Simulation summary

In3Ga5P7As in Pmm2, neutral In vacancy (site 1 of 3), 32-atom cell by LDA -> computed ε(lowest unoccupied) − ε(highest occupied) 0.000 eV
Bi2O2Se in I4/mmm, Si substituting for O, 1 in 10 by r2SCAN -> computed ε(lowest unoccupied) − ε(highest occupied) 0.000 eV
W4MoS7Se3 in Cm, neutral W vacancy (site 2 of 4), 30-atom cell by HISS -> computed ε(lowest unoccupied) − ε(highest occupied) 0.000 eV
Cs2AuH5 in I4mm, Rb dopant on a Cs site (RbCs), 1 in 8 by HSE06 -> computed ε(lowest unoccupied) − ε(highest occupied) 2.284 eV
Bi3Sb3Se2Te7 in P3m1, I dopant on a Te site (ITe) (site 3 of 7), 1 in 21 by SCAN+rVV10 -> computed ε(lowest unoccupied) − ε(highest occupied) 0.000 eV
hexagonal tungsten silicide, Al dopant on a Si site (AlSi), 1 in 18 by rev-vdW-DF2 -> computed ε(lowest unoccupied) − ε(highest occupied) 0.000 eV
ordered Ge0.75Si0.25 in R3m, neutral Ge vacancy (VGe) (site 4 of 6), 72-atom cell by LDA -> computed ε(lowest unoccupied) − ε(highest occupied) 0.000 eV
ordered Sn0.1875Ge0.6875Si0.125 in P3m1, neutral Ge vacancy (VGe) (site 6 of 11), 48-atom cell by HISS (remark: doubtful: the moment doesn't fit the electron count, so bands are partly filled on this k-mesh) -> computed ε(lowest unoccupied) − ε(highest occupied) 0.000 eV, total spin moment per cell 1.501 μ_B, maximum atom-resolved spin moment 0.123 μ_B
In5AlN5As in P3m1, neutral In vacancy (VIn) (site 4 of 5), 36-atom cell by HISS -> computed ε(lowest unoccupied) − ε(highest occupied) 0.000 eV
Cd2GeAs4 in Pnma, Tl dopant on a Ge site (TlGe), 1 in 4 by vdW-DF3-opt1 (remark: doubtful) -> computed ε(lowest unoccupied) − ε(highest occupied) 0.000 eV
Ta3VN4 in P-6m2, neutral O at an interstitial site (O_i), 32-atom cell by BLYP -> computed ε(lowest unoccupied) − ε(highest occupied) 0.000 eV
Ta2VO6 in P42/mnm by PBEsol (remark: not the ground state; doubtful: the moment doesn't fit the electron count, so bands are partly filled on this k-mesh) -> computed ε(lowest unoccupied) − ε(highest occupied) 0.000 eV